Calculations on [V(C₆H₄O₂)(H₂O)₄]+ in water (octahedral, triplet, ligand bound by 2 phenolic O; ligand, in any protonation state: catecholate) with ωB97M-V/SMD//B3LYP-D4 with no outer waters yield an IAO partial charge of V of 1.46 e, a net IAO charge of the catecholate ligand of -1.17 e, an IAO charge per coordinated H2O (avg.) of 0.18 e, a q_IAO(most positive H) of 0.445 e and a V spin population of 2.00.